Within DD-r2SCANH, P substituting for O in ilmenite-type LiNbO3 (space group R-3) (1 in 24) (remark: doubtful) is found to have a calculated widest band gap in the vicinity of the Fermi level of 2.971 eV. In experiments on undoped LiNbO3 (R3c), the band gap is 4.0 eV (approximate).

Within r2SCAN+D3(BJ), a N atom occupying an O lattice site (N_O) in H3OBr (space group R3m) (substituted fraction x = 1/9) is found to have a calculated widest band gap in the vicinity of the Fermi level of 4.211 eV and a calculated energy of the lowest unoccupied state relative to the highest occupied state of 0.803 eV.

Within DFT (PBEsol), Sn substituting for Ge in wurtzite-stannite Cu2ZnGeS4 (space group Pmn21) (1 in 4) is found to have a calculated widest band gap in the vicinity of the Fermi level of 0.384 eV and a calculated energy of the lowest unoccupied state relative to the highest occupied state of 0.384 eV. When undoped Cu2ZnGeS4 (wurtz-stannite, Pmn21) is measured, the band gap is 2.07 eV (indirect, E parallel to a, extrapolated to 0 K, polarised optical absorption).

Within r2SCAN+rVV10, an As atom occupying a Se lattice site (As_Se) (site 2 of 2) in LaCu2BiO2Se2 (space group P4mm) (substituted fraction x = 1/8) is found to have a calculated widest band gap in the vicinity of the Fermi level of 0.259 eV and a calculated energy of the lowest unoccupied state relative to the highest occupied state of 0.000 eV.

La2Ni2O5 (space group C2/c) was studied in DFT (r2SCAN), where its calculated widest band gap in the vicinity of the Fermi level equals 0.624 eV and its calculated energy of the lowest unoccupied state relative to the highest occupied state equals 0.624 eV.

Within HISS, AgCuHgSiSe4 (space group I-4) is found to have a calculated widest band gap in the vicinity of the Fermi level of 1.405 eV and a calculated energy of the lowest unoccupied state relative to the highest occupied state of 1.405 eV.

chalcopyrite copper gallium disulfide (space group I-42d) was studied in MS0, where its calculated widest band gap in the vicinity of the Fermi level equals 1.193 eV and its calculated energy of the lowest unoccupied state relative to the highest occupied state equals 1.193 eV. In the lab, CuGaS2 (I-42d) shows a band gap of 2.43 eV.

HgGaAlTe4 (space group I-4) was studied in PBEsol0, where its calculated widest band gap in the vicinity of the Fermi level equals 2.399 eV and its calculated energy of the lowest unoccupied state relative to the highest occupied state equals 2.399 eV.

Within hybrid DFT (HSE06), a Ga atom occupying a Mg lattice site (Ga_Mg) (site 2 of 2) in Mg2ZnWO6 (space group R3) (substituted fraction x = 1/8) is found to have a calculated widest band gap in the vicinity of the Fermi level of 3.694 eV, a calculated energy of the lowest unoccupied state relative to the highest occupied state of 0.371 eV, a cell spin magnetic moment of 1 μB and a highest spin moment of any atom of 0.166 μB.

A Bi atom occupying a W lattice site (Bi_W) in alpha-tungstic oxide (space group P4/nmm) (with 12.5% bismuth) was studied in rSCAN, where its calculated widest band gap in the vicinity of the Fermi level equals 1.650 eV and its calculated energy of the lowest unoccupied state relative to the highest occupied state equals 0.000 eV. In experiments on WO3 (P21/c), the band gap is 2.8 eV (n-type).

Within DSH, delafossite silver indium oxide is found to have a calculated widest band gap in the vicinity of the Fermi level of 2.316 eV and a calculated energy of the lowest unoccupied state relative to the highest occupied state of 2.316 eV. When it is measured, the band gap is 2.0 eV.

Within TASK, a Li atom occupying a Sc lattice site (Li_Sc) in cubic scandium mononitride (substituted fraction x = 1/16) is found to have a calculated widest band gap in the vicinity of the Fermi level of 1.144 eV and a calculated energy of the lowest unoccupied state relative to the highest occupied state of 0.000 eV. As measured, undoped ScN (Fm-3m) has a band gap of 0.9 eV.

Within DFT (LDA), a Ba atom occupying a Cs lattice site (Ba_Cs) in Cs2AgCuBr6 (space group I4/mmm) (with 25% barium) (remark: doubtful) is found to have a calculated widest band gap in the vicinity of the Fermi level of 1.170 eV.

A N atom occupying a S lattice site (N_S) (site 2 of 8) in BeCdZn2S4 (space group Cm) (with 3.12% nitrogen) was studied in r2SCAN+D4, where its calculated widest band gap in the vicinity of the Fermi level equals 2.496 eV and its calculated energy of the lowest unoccupied state relative to the highest occupied state equals 0.000 eV.

Within r2SCAN50, a Rh atom occupying a Mg lattice site (Rh_Mg) in antifluorite dimagnesium carbide (with 3.85% rhodium) (remark: doubtful: the cell's symmetry or starting geometry may have kept it from a lower structure) is found to have a calculated widest band gap in the vicinity of the Fermi level of 3.013 eV, a calculated energy of the lowest unoccupied state relative to the highest occupied state of 3.013 eV, a cell spin magnetic moment of 3 μB and a highest spin moment of any atom of 1.791 μB.

Within DSH, neutral Hg on the Cd site (Hg_Cd) (site 4 of 4) in MgCd4Hg3S8 (space group P3m1) (48-atom simulation cell) is found to have a calculated widest band gap in the vicinity of the Fermi level of 1.707 eV and a calculated energy of the lowest unoccupied state relative to the highest occupied state of 1.707 eV.